Simulation summary

## phenol adsorbed on bare Ru(0001), coverage 0.99 per nm², intact
vdW-DF2 results
remark: the same calculation in r2SCAN+rVV10 missed its lab check
adsorption energy E_ads (negative = exothermic): -0.84 eV

## ZnO (space group P6_3mc) doped with 8.8×10²⁰ cm⁻³ of Mo replacing 2.08% of the Zn atoms, regularly spaced neutral dopants, constrained to the pristine r2SCAN cell, no SO coupling
DFT (r2SCAN) results
remark: not checked against measurements
mean energy of the lowest majority-spin Mo d level in the conduction band (above the valence band edge): 3.12 eV
bottom of the lowest majority-spin Mo d level in the conduction band (above the valence band edge): 3.00 eV
top of the lowest majority-spin Mo d level in the conduction band (above the valence band edge): 3.18 eV
occupation of the lowest majority-spin Mo d state in the CB: 0.0 %
share on Mo of the lowest majority-spin Mo d level in the conduction band: 48 %